First-principles data

* K2AlH5 [P4/mmm]: PBEsol formation energy -0.26 eV per atom
* Ba1 Ca1 La4 Mg6 [I4/mmm, tetragonal]: LDA computed VBM–CBM gap 0.00 eV